First-principles data

Q: What does r2SCANh give for a substitutional Ca impurity at the Zn site in kesterite-type CZTS (sublattice concentration 1/4)?
A: The calculated largest gap near EF is 1.187 eV and the calculated highest occupied to lowest unoccupied eigenvalue gap is 1.187 eV.

Q: What does rev-vdW-DF2 give for a 2D form of SbSe2 in P-3m1, #164 (number of layers: 3)?
A: The calculated bandgap energy is 0.0 eV.

Q: What does DFT-PBEsol give for CdPbTa2O7 (cadmium lead tantalum oxide) in Imma, #74?
A: The electron effective mass is 0.76 mₑ.

Task: estimate the DFT-HSE06 result for the (100) surface of Au5BiS4 (gold bismuth sulfide) in P-1, #2 (12.1 Å thick film).
Answer: calculated bandgap energy 1.1 eV

Q: What does DFT-PBEsol give for a neutral Ru vacancy in Ti2Ru intermetallic in P4/mmm, #123 (supercell size: 24 atoms, chemical potential limit: Ti-rich)?
A: The E_f is 1.4 eV.

Task: estimate the DFT-r2SCAN result for a substitutional Y impurity at the La site in ordered LaZn2Ga0.5Al1.5 in C222, #21 (sublattice concentration 1/6).
Answer: cell length a 6.045 Å, b lattice parameter 6.081 Å, unit-cell edge length c 10.64 Å, ⟨d⟩ from the doped site to its 16 NNs 3.326 Å and volumetric strain based on volume per atom -1.363 %

Task: estimate the HISS result for the (10-11) surface of titanium aluminide in R-3m, #166 (10.0 Å thick film).
Answer: workfunction 4.3 eV

Q: What does DFT-r2SCAN give for a neutral In-on-Ag antisite in AgIn2Sn2 intermetallic in I4mm, #107 (25-atom host supercell)?
A: The average nearest-neighbor outward relaxation at the defect site is 0.076 Å and the maximum atomic displacement in the host lattice is 0.180 Å.